Formula & Symmetry & System & Functional & Band gap of the r2SCAN starting point for G0W0 [eV] \\
\hline
BaFe2S4 & I422 & start: r²SCAN & DFT (r²SCAN) & 1.24 \\
AlClF4 & P21/c & - & derived from DFT (r²SCAN) & 3.49 \\
Sr2FeTaO6 & P21/c & - & DFT (r²SCAN) & 1.88 \\
RbLi(NO3)2 & P-4m2 & - & derived from DFT (r²SCAN) & 3.94 \\
Na3Si3N5 & P-1 & - & derived from DFT (r²SCAN) & 3.46 \\
K3NaAg4(NO3)4F4 & P1 & - & derived from DFT (r²SCAN) & 2.62 \\
calcite-type VBO3 & R-3c & start: r²SCAN & DFT (r²SCAN) & 0.40 \\
Ti2Ge3SiF18 & P-1 & start: r²SCAN & derived from DFT (r²SCAN) & 4.04 \\
Y2PtGeRu2O12 & P312 & start: r²SCAN & DFT (r²SCAN) & 0.89 \\
CuGe12Si16P3 & P1 & - & derived from DFT (r²SCAN) & 0.25 \\
Mg3Al3N5 & P21/c & start: r²SCAN & derived from DFT (r²SCAN) & 2.74 \\
Ba2TiGe2O8 & P4bm & - & derived from DFT (r²SCAN) & 4.46 \\
CaFeO2 & P-421m & start: r²SCAN & DFT (r²SCAN) & 1.19 \\
K2AgO(NO3) & Pca21 & start: r²SCAN & derived from DFT (r²SCAN) & 1.00 \\
BaV2F12 & Fd-3 & start: r²SCAN & derived from DFT (r²SCAN) & 3.81 \\